Computed values

Q: What does r2SCAN meta-GGA give for Li3FrS2 [#164]?
A: The D_calc is 2.531 g cm⁻³, the mean nearest-neighbour distance is 2.509 angstrom, the unit cell dimension a is 5.961 angstrom, the length of lattice vector c is 6.566 angstrom and the average distance from the Li site to its 2 nearest neighbors is 2.228 angstrom.

Task: estimate the r2SCAN+rVV10 result for CdGe2Cl6 [#12].
Answer: D_calc 3.463 g cm⁻³, mean nearest-neighbour distance 2.507 angstrom, unit cell dimension a 16.03 angstrom, lattice parameter b 3.854 angstrom, length of lattice vector c 7.300 angstrom and β (conventional cell) 90.24 deg